Calculated properties

r²SCAN+rVV10 run on GaHSSi2 [R3m] finished: distance between the nearest silicon and hydrogen atoms = 1.49 Å, minimum Si–Si interatomic distance = 2.30 Å, distance between the nearest gallium and sulfur atoms = 2.38 Å
r2SCAN run on NpO12Tl2U3 [R-3m] finished: distance between the nearest uranium and oxygen atoms = 2.01 Å, distance between the nearest neptunium and oxygen atoms = 2.23 Å, distance between the nearest thallium and oxygen atoms = 2.97 Å